Computed values

Task: estimate the r2SCAN+rVV10, averaged at 300 K result for NbSe2I2 in P-1, no. 2.
Answer: avg. mh* 1.92 m_e